DFT results

HSE06 gives antimony substituting for gallium (SbGa) in gallium nitride (charge +1, spin 1/2, about C3v symmetry, nucleus: Ga with 4 N at 1.92 to 1.97 Å, 3.88 Å from the atom with the most spin, mean of 6 alike) a quadrupole coupling eQVzz/h of ⁶⁹Ga of 13.0 MHz, a field-gradient asymmetry η of 0.63, a net spin on the atom (in its Voronoi cell) of 0.002 electrons and a net p spin on the atom (in its PAW sphere) of -0.001 electrons.